Computed values

HSE12s gives Ca2Ru2O7 (space group Fd-3m) (remark: doubtful: the cells may be in different spin or electronic states, so their differences needn't come from the stated change) a density of states within about 0.4 eV of the Fermi energy of 0.468 states/eV per atom. SCAN predicts that orthorhombic MgCd<sub>2</sub>SSe<sub>2</sub> (space group Cmc2<sub>1</sub>) (remark: doubtful: it includes the strain energy of another functional's geometry) has an enthalpy of formation of -0.99 eV/atom. PBE0 predicts that As substituting for Sb in Cs2K2ZnSb2 (space group R-3m) (1 in 8) has a calculated largest energy gap near the Fermi level of 2.120 eV and a calculated ε(lowest unoccupied) − ε(highest occupied) of 2.120 eV. DFT-LDA predicts that a neutral v<sub>F</sub> center (2-fold site) in orthorhombic AgNi<sub>2</sub>GaF<sub>8</sub> (space group Cmmm) (24 atoms per supercell) has a total spin moment per cell of 7 μB and a max. atomic spin moment m<sub>s</sub> of 1.639 μB.